DFT results

crystal & space group & method & result \\
\hline
Ca$_2$NbO$_3$N & Cmc2$_1$, no. 36 & r2SCAN+SOC & spin splitting ΔE$_{VB}$ 2 meV; conduction-band spin splitting 85 meV \\
CsLa2CuSe3S & Cmcm & r2SCAN+SOC & spin splitting ΔE$_{VB}$ 0.00 meV; α (VB spin splitting) 0.00 eV Å; conduction-band spin splitting 0.00 meV; conduction-band spin-splitting coefficient α 0.00 eV Å \\
Ba(NH$_3$)$_2$Se$_2$ & P-1, no. 2 & r2SCAN+SOC & spin splitting ΔE$_{VB}$ 0.00 meV; α (VB spin splitting) 0.00 eV Å; conduction-band spin splitting 0.00 meV; conduction-band spin-splitting coefficient α 0.00 eV Å \\
Ba$_2$HfS$_4$ & P2$_1$/m, no. 11 & r2SCAN+SOC & spin splitting ΔE$_{VB}$ 0.00 meV; α (VB spin splitting) 0.00 eV Å; conduction-band spin splitting 0.00 meV; conduction-band spin-splitting coefficient α 0.00 eV Å \\